Crystal	Space group	Case	Functional	Remark	Result	expt.
ordered Ta1.5Nb1.5Pb	Pmm2	-	MACE-MPA-0 (machine-learned potential)	without LO-TO splitting	ω_max(Γ) 152 cm-1	-
BiVBr6	-	sheet, +3% uniaxial strain along a shortest lattice vector, other dimensions held	HSE06	-	calculated band gap E_g 2.4 eV	-
tausonite (strontium titanium oxide)	-	-	PBE	-	bulk elastic modulus 170 GPa	bulk modulus = 176 GPa
Sm2O2Te	I4/mmm	-	r2SCAN	-	net magnetic moment μ 2.0 μB/atom	-
SnZn2O3 (tin zinc oxide)	I-4m2	-	PBEsol	-	electronic density of states near the Fermi level (within about 0.2 eV) 0.050 states/eV per atom	-
HfZrSe4	P-4m2	at 1 GPa	PBEsol	-	cell length a 4.557 Å; c-axis length 6.594 Å; calculated density 7.101 g/cc; average nearest-neighbor distance 2.654 Å; minimum first-shell distance around Se 2.649 Å; maximum first-shell bond length around selenium 3.319 Å	-
ordered PbHg1.5Zn1.5S4	P3m1	-	PET-OMAD-S (machine-learned potential)	-	lowest optical phonon frequency at Γ (imaginary shown as negative) -25.05 cm-1	-
B1 lithium hydride	-	-3% isotropic strain within the (111) plane	PBE	-	strain-induced change in total energy 5.311 meV/atom; mean biaxial stress (tension positive) -3.752 GPa	-